According to rMGGAC, BeS in P-3m1 (on the lattice of BeSe) has a calculated minimum vertical band gap of 5.410 eV.